r2SCAN molecular dynamics gives a primary knock-on arsenic atom in AlAs in F-43m (primary knock-on atom with 4 bonds to aluminum, 0 K simulation cell of 144 atoms, launched roughly 3° off [111] and 68° from head-on toward a bonded neighbor, launch line passing 2.1 Å from the aluminum atom 4.2 Å ahead) a greatest distance of the primary recoil atom from its original site for an initial kinetic energy of 6.91 eV of 2.06 Å, a greatest distance of the primary recoil atom from its original site for an initial kinetic energy of 8.29 eV of 2.28 Å, a greatest distance of the primary recoil atom from its original site for an initial kinetic energy of 9.95 eV of 2.56 Å, a greatest distance of the primary recoil atom from its original site for an initial kinetic energy of 11.9 eV of 3.14 Å, a greatest distance of the primary recoil atom from its original site for an initial kinetic energy of 13.1 eV of 3.92 Å and a greatest distance of the primary recoil atom from its original site for an initial kinetic energy of 14.3 eV of 5.48 Å.
r2SCAN molecular dynamics predicts that a primary knock-on hafnium atom in HfO2 (P2₁/c baddeleyite, a < b < c, β = 99°, CN = 7 (O), 192-atom box at 0 K, primary knock-on aimed ~3° off [-100], 46° from any bond direction, straight-line track 0.9 Å from the O atom lying 3.4 Å ahead) has a greatest distance of the primary recoil atom from its original site for an initial kinetic energy of 11.9 eV of 1.61 Å, a greatest distance of the primary recoil atom from its original site for an initial kinetic energy of 14.3 eV of 2.04 Å, a greatest distance of the primary recoil atom from its original site for an initial kinetic energy of 17.2 eV of 2.43 Å, a greatest distance of the primary recoil atom from its original site for an initial kinetic energy of 20.6 eV of 2.69 Å, a greatest distance of the primary recoil atom from its original site for an initial kinetic energy of 24.8 eV of 2.94 Å and a greatest distance of the primary recoil atom from its original site for an initial kinetic energy of 29.7 eV of 3.28 Å.
r2SCAN molecular dynamics gives a recoiling Si atom in Si2N2O (sinoite structure, axes c < b < a, bonded to 3 N and 1 O, 200-atom cell at 0 K, kicked about 3° off [001], 12° from pointing at a bonded neighbour, on a line that passes 0.2 Å from the Si atom 4.8 Å ahead) a greatest distance of the primary recoil atom from its original site for an initial kinetic energy of 11.9 eV of 0.67 Å, a greatest distance of the primary recoil atom from its original site for an initial kinetic energy of 17.2 eV of 0.81 Å, a greatest distance of the primary recoil atom from its original site for an initial kinetic energy of 20.6 eV of 0.91 Å, a greatest distance of the primary recoil atom from its original site for an initial kinetic energy of 22.6 eV of 0.97 Å and a greatest distance of the primary recoil atom from its original site for an initial kinetic energy of 24.8 eV of 1.05 Å.
r2SCAN molecular dynamics predicts that a primary knock-on antimony atom in Sb2Te3 (tetradymite structure, PKA bonded to 6 Te, 140-atom supercell at 0 K, r2SCAN+rVV10 lattice, recoil along [-0.49 -0.51 1 -0.26], 24° from the nearest bond direction, impact parameter 1.3 Å with the Te atom 2.9 Å ahead) has a greatest distance of the primary recoil atom from its original site for an initial kinetic energy of 6.91 eV of 1.59 Å, a greatest distance of the primary recoil atom from its original site for an initial kinetic energy of 9.95 eV of 2.06 Å, a greatest distance of the primary recoil atom from its original site for an initial kinetic energy of 11.9 eV of 3.09 Å, a greatest distance of the primary recoil atom from its original site for an initial kinetic energy of 13.1 eV of 4.76 Å and a greatest distance of the primary recoil atom from its original site for an initial kinetic energy of 14.3 eV of 4.60 Å.
r2SCAN molecular dynamics predicts that a recoiling O atom in InGaZnO4 (layered, Ga/Zn-ordered structure, axes b < a < c, bonded to 1 Ga and 3 In, 182-atom cell at 0 K, kicked along [-0.93 1 -0.13], 51° from pointing at a bonded neighbour, on a line that passes 0.7 Å from the O atom 3.3 Å ahead) (remark: may be off, as a trajectory didn't conserve energy well) has a greatest distance of the primary recoil atom from its original site for an initial kinetic energy of 20.6 eV of 5.55 Å.
r2SCAN molecular dynamics predicts that a primary knock-on boron atom in BN (hexagonal BN structure, atom with 3 N neighbours, 192 atoms at 0 K, lattice from r2SCAN+rVV10, recoil direction [-1 0.31 0.69 0.57] (47° from a bond), passing 0.8 Å from the N atom 4.0 Å along the path) has a greatest distance of the primary recoil atom from its original site for an initial kinetic energy of 27.1 eV of 2.99 Å, a greatest distance of the primary recoil atom from its original site for an initial kinetic energy of 29.7 eV of 3.06 Å, a greatest distance of the primary recoil atom from its original site for an initial kinetic energy of 35.7 eV of 3.19 Å, a greatest distance of the primary recoil atom from its original site for an initial kinetic energy of 39.1 eV of 3.38 Å and a greatest distance of the primary recoil atom from its original site for an initial kinetic energy of 42.8 eV of 4.58 Å.